Simulation summary

Compound & Symmetry & Theory & Remark & Bulk/shear modulus ratio & Longitudinal elastic wave velocity (v$_{l}$) [km s⁻¹] & Sound velocity v$_{T}$ (shear mode) [km s⁻¹] & Average acoustic velocity [km s⁻¹] & Debye temperature θ$_{D}$ [K] & κ$_{L}$,min [W/m-K] \\
\hline
rhombohedral Th$_{2}$Fe$_{7}$ & - & r²SCAN & metallic, and in good metals electrons carry most of the heat & 2.19 & 4.35 & 2.31 & 2.59 & 306 & 0.79 \\
Na$_{2}$S$_{2}$O$_{7}$ & P$\bar{1}$ & r²SCAN & - & 1.84 & 4.59 & 2.58 & 2.87 & 366 & 1.0 \\
Al$_{5}$As$_{3}$Se$_{3}$ & Pmm2 & r²SCAN & - & 1.73 & 4.99 & 2.85 & 3.17 & 326 & 0.71 \\
V$_{6}$PdSb & Pm$\bar{3}$ & r²SCAN & metallic, and in good metals electrons carry most of the heat & 1.82 & 5.56 & 3.13 & 3.48 & 423 & 1.1 \\
DyMoC$_{2}$ & Pnma & r²SCAN & metallic, and in good metals electrons carry most of the heat & 1.85 & 6.32 & 3.54 & 3.94 & 500 & 1.4 \\
AgGa4Sn & C2/m & r²SCAN & metallic, and in good metals electrons carry most of the heat & 5.70 & 3.28 & 1.24 & 1.40 & 152 & 0.42 \\
Ba$_{3}$Se$_{4}$I$_{2}$ & C2/c & r2SCAN+rVV10 & - & 2.39 & 3.07 & 1.59 & 1.78 & 161 & 0.32 \\
Ag$_{3}$Zn$_{3}$Al$_{2}$ & C2/m & r²SCAN & metallic, and in good metals electrons carry most of the heat & 3.79 & 4.07 & 1.80 & 2.03 & 240 & 0.67 \\
SbP$_{2}$O$_{7}$ & P2$_{1}$/c & r²SCAN & - & 1.36 & 5.12 & 3.12 & 3.44 & 432 & 1.1 \\
SrHfTe$_{3}$ & C2/m & r2SCAN+rVV10 & - & 1.58 & 2.91 & 1.71 & 1.89 & 170 & 0.32 \\
Ni$_{5}$SnAs & P4/mmm & r²SCAN & metallic, and in good metals electrons carry most of the heat & 3.27 & 5.28 & 2.46 & 2.77 & 353 & 1.0 \\
Fe$_{3}$Si$_{4}$ & C2/m & r²SCAN & metallic, and in good metals electrons carry most of the heat & 1.79 & 7.03 & 3.98 & 4.42 & 558 & 1.5 \\